B1 niobium carbide (001), t_film = 4.5 Å; DFT (PBE); γ_surf: 1.55 J m⁻² [observed: NbC (Fm-3m): mean surface energy 2.35 J/m²]